Calculated properties

crystal  system  functional  remark  result
clean TiN(100)  reaction [C6H5N]H* + AlH3(NMe3) → [C6H5N]AlH2(NMe3)* + H2 (AlH3(NMe3) = trihydrido(trimethylamine)aluminium) at a full inhibitor layer of aniline (bound by aniline → C6H6N* + ½ H2; 4.5 per nm²), supercell area of 1.78 nm²  r2SCAN+rVV10  -  Bader charge of the reacting N atom at the transition state -1.51 e; Bader charge of the reacting Al atom at the transition state 2.43 e
bare Co(0001)  reaction RuCpEt(CO)2 → C9H9O2Ru* + H* (by C-H scission; RuCpEt(CO)2 = dicarbonyl(cyclopentadienyl)(ethyl)ruthenium), 0.84 nm² cell, gas at 10 Pa  transition-state theory on r2SCAN+rVV10  this method missed its lab check on sticking probabilities; with estimated vibrations  Arrhenius activation energy of the reaction from the adsorbed state (250 °C) 0.22 eV; log10 of the prefactor of the reaction from the adsorbed state in s⁻¹ (250 °C) 13.5; log10 of the rate constant of the reaction from the adsorbed state in s⁻¹ (250 °C) 11.3; log10 of the reverse rate constant in s⁻¹ (250 °C) 11.5; log10 of the reaction probability per collision (250 °C) 0.0
bare W(110)  reaction HfCl4 → HfCl3* + Cl* at a full inhibitor layer of (3-aminopropyl)triethoxysilane (bound by APTES → SiC7H18NO2* + C2H5O*; 1.3 per nm²), less one molecule per cell,, 1.48 nm² cell, gas at 10 Pa  transition-state theory on rev-vdW-DF2//r2SCAN+rVV10  not checked against measurements; the product can fall back, so it assumes a further step that takes 1 s; with estimated vibrations  log10 of the net rate per site in s⁻¹, ignoring competing reactions (150 °C) -1.4; log10 of the net rate per site in s⁻¹, ignoring competing reactions (250 °C) -1.1; log10 of the net rate per site in s⁻¹, ignoring competing reactions (350 °C) -0.8
bare NiSi(010), in the setting Pnma, whose b is the shortest axis  MoO2Cl2 adsorbed on a full inhibitor layer of aniline (bound by aniline → C6H6N* + H*; 2.7 per nm²), less one molecule per cell,, 1.13 nm² cell  r2SCAN+rVV10  the slab has a lower form  shortest distance from the molecule's O to the surface's Ni 2.02 Å; shortest distance from the molecule's Mo to the surface's Si 2.42 Å; shortest distance from the molecule's O to the surface's Si 1.65 Å; height of the precursor's Mo above the undisturbed layer's top heavy atom -2.5 Å; net Bader charge of the adsorbed molecule -1.78 e
a-SiO2 with an OH site density of 4.1 sites/nm²  HfCl4 adsorbed on a full inhibitor layer of phenol (bound by phenol + OH* → C6H5O* + H2O; 4.1 per nm²), less one molecule per cell,, supercell area of 1.45 nm²  rev-vdW-DF2//r2SCAN+rVV10  not checked against measurements; one patch of a glass that a learned potential made; the slab has a lower form  molecular adsorption energy (negative if bound) -0.53 eV
uncovered cubic TaN(100) in a distorted form  reaction MoCl5 → MoCl4* + Cl* at a full inhibitor layer of 3-hexyne (bound by hexyne → C6H9* + ½ H2; 3.2 per nm²), in-plane cell area 1.54 nm², pressure of the gas 10 Pa  transition-state theory on rev-vdW-DF2//r2SCAN+rVV10  not checked against measurements; each molecule is taken to wait as the bound ion; from a constrained structure, not a true saddle; its electronic state is in doubt; the adsorbed precursor is ionized, so this holds only at about one per cell; the ideal slab's distortion is peculiar to this cell; the inhibitors move aside, over an unknown barrier; the top may be a constrained point on the way into the layer; with estimated vibrations  Arrhenius activation energy of the reaction from the adsorbed state (400 °C) 2.16 eV; log10 of the rate constant of the reaction from the adsorbed state in s⁻¹ (400 °C) -5.7; log10 of the forward rate per site in s⁻¹, ignoring the reverse reaction (400 °C) -9.0
a-HfO2 with an OH site density of 6.7 sites/nm²  reaction O-H* + HfCl4 → O-HfCl3* + HCl at a full inhibitor layer of p-toluidine (bound by toluidine + OH* → C7H8N* + H2O; 4.2 per nm²), supercell area of 1.19 nm²  ωB97M-V//r2SCAN+rVV10  not checked against measurements; an unconfirmed saddle; one patch of a glass that a learned potential made; other bonds change too  transition-state energy (relative to the separated reactants) 1.10 eV; activation barrier (from the adsorbed state) 1.56 eV; shift of the transition-state energy by the inhibitor (inhibited less uninhibited surface, each at its best site) 2.71 eV
Cu (111), bare  reaction C3H7O* → C3H7* + O* at a full inhibitor layer of isopropanol (bound by iPrOH → C3H7O* + ½ H2; 3.4 per nm²), supercell area of 1.48 nm²  r2SCAN+rVV10  this method missed its lab check on layers' densities and losses; the products may lie far above their lowest places  reaction energy (to the adsorbed products) 1.35 eV
Ru (0001), bare  reaction [C6H5N]H* + NiCp2 → [C6H5N]Ni(C5H5)* + CpH (NiCp2 = bis(cyclopentadienyl)nickel) at a full inhibitor layer of aniline (bound by aniline → C6H6N* + ½ H2; 1.9 per nm²), less one molecule per cell,, supercell area of 1.57 nm²  optB88-vdW//r2SCAN+rVV10  not checked against measurements  reaction energy (from the separated reactants to the separated products) -1.33 eV
Mo (110), bare  reaction Al(iBu)3 → C12H26Al* + H* (by C-H scission; Al(iBu)3 = triisobutylaluminium) at a full inhibitor layer of aniline (bound by aniline → C6H6N* + ½ H2; 2.6 per nm²), supercell area of 1.54 nm²  r2SCAN+rVV10  not checked against measurements; from a constrained structure, not a true saddle  transition-state energy (relative to the separated reactants) 1.99 eV; activation barrier (from the adsorbed state) 3.14 eV; shift of the transition-state energy by the inhibitor (inhibited less uninhibited surface, each at its best site) 4.55 eV
a-WO3 with 4.1 OH/nm² (W native oxide model)  H2O adsorbed on a full inhibitor layer of ethanol (bound by EtOH + OH* → C2H5O* + H2O; 3.4 per nm²), supercell area of 1.46 nm²  transition-state theory on optB88-vdW//r2SCAN+rVV10  r2SCAN+rVV10 missed its lab check on layers' densities and losses; one patch of a glass that a learned potential made  Arrhenius activation energy of molecular desorption (250 °C) 0.45 eV; log10 of the rate constant of molecular desorption in s⁻¹ (150 °C) 11.1; log10 of the rate constant of molecular desorption in s⁻¹ (250 °C) 12.1; log10 of the rate constant of molecular desorption in s⁻¹ (350 °C) 12.8
β-Si3N4(0001) with 6.0 OH/nm² and 6.0 NH/nm²  reaction Ru(C6H6)(chd) → Ru(C6H6)* + chd (Ru(C6H6)(chd) = (benzene)(1,3-cyclohexadiene)ruthenium), supercell area of 1.50 nm²  r2SCAN+rVV10  the slab has a lower form  length of the new Ru-O bond in the product 2.15 Å
a-TiO2 with 4.1 OH nm⁻², bearing O-Ru(C5H5)(CO)2* from O-H* + CpRu(CO)2Et → O-Ru(C5H5)(CO)2* + C2H6  H2 adsorbed, in-plane cell area 1.46 nm², pressure of the gas 10 Pa  transition-state theory on r2SCAN+rVV10  not checked against measurements; one patch of a glass that a learned potential made  log10 of the equilibrium fractional coverage by the intact molecule, ignoring reactions (250 °C) -8.0
bare Cu(111) versus amorphous Al2O3 with 7.2 OH per nm²  initial uptake of (cyclopentadienyl)trimethoxohafnium with no inhibitor, precursor at 10 Pa  transition-state theory on r2SCAN+rVV10 (no better than guessing on published processes)  this method missed its lab check on sticking probabilities; first steps on ideal surfaces, not a film's selectivity; one patch of a glass that a learned potential made; the limits are for a further step that takes 1 s or no time; the slab has a lower form; this approach missed its lab check on selectivity  lower limit of log10 of the uptake rate on Cu(111) over that on Al2O3 (250 °C) -2.5; lower limit of log10 of the uptake rate on Cu(111) over that on Al2O3 (350 °C) -4.4
Si(100)-(2×1), with one Cl on each dimer atom  tricarbonyl(trimethylenemethane)ruthenium adsorbed, 1.18 nm² cell  transition-state theory on optB88-vdW//r2SCAN+rVV10  not checked against measurements  log10 of the rate constant of molecular desorption in s⁻¹ (150 °C) 12.4
amorphous MoO3 surface bearing 4.1 OH groups per square nanometer, a model of the native oxide on Mo metal  reaction Hf(NMe2)4 → Hf(NMe2)3* + NMe2* (Hf(NMe2)4 = tetrakis(dimethylamido)hafnium) at a full inhibitor layer of 3-hexyne (bound by hexyne + H* → C6H11*; 2.7 per nm²), less one molecule per cell,, supercell area of 1.46 nm²  rev-vdW-DF2//r2SCAN+rVV10  not checked against measurements; a surface atom is drawn up, over an unknown barrier; one patch of a glass that a learned potential made  reaction energy (from the separated reactants to the adsorbed products) -1.45 eV
amorphous Al2O3 slab terminated by 7.2 F per nm²  reaction Hf(NEtMe)4 → Hf(NEtMe)3* + NEtMe* (Hf(NEtMe)4 = tetrakis(ethylmethylamido)hafnium), supercell area of 2.22 nm²  HSE06-D3(BJ)//r2SCAN+rVV10  r2SCAN+rVV10 missed its lab check on barriers; one patch of a glass that a learned potential made; the slab has a lower form  transition-state energy (relative to the separated reactants) -2.23 eV
wurtzite CoO(0001) with 5.7 bridging OH per nm² (a model of native cobalt oxide)  MoO2Cl2 adsorbed on a full inhibitor layer of acetylacetone (enol) (bound by Hacac + OH* → C5H7O2* + H2O; 2.8 per nm²), less one molecule per cell,, supercell area of 1.40 nm²  transition-state theory on optB88-vdW//r2SCAN+rVV10  not checked against measurements; this method nearly closes the oxide's gap; with estimated vibrations  Arrhenius activation energy of molecular desorption (400 °C) 3.14 eV; log10 of the rate constant of molecular desorption in s⁻¹ (250 °C) -12.6; log10 of the rate constant of molecular desorption in s⁻¹ (400 °C) -5.8; log10 of the rate constant of molecular desorption in s⁻¹ (550 °C) -1.5